Computed values

## Al at the (10-11)[1-210] symmetric tilt grain boundary in hcp Ru, on Ru sites, solute coverage 1.52 atoms/nm²
r2SCAN meta-GGA results
nearest-neighbor Al-Ru distance (shortest): 2.55 angstrom
Al solute Bader net charge: 2.07 e
dilation normal to the GB plane relative to the clean GB: -0.01 angstrom